Compound, Symmetry, System, Method, Formation energy [eV]
orthorhombic Cd2Zn2S3Se, "Pmm2, orthorhombic", "neutral cadmium vacancy (VCd) (next to 2 S and 2 Se), 32 atoms per supercell, pure elements as reference", MACE-MPA-0+D3(BJ) (machine-learned potential), 2.53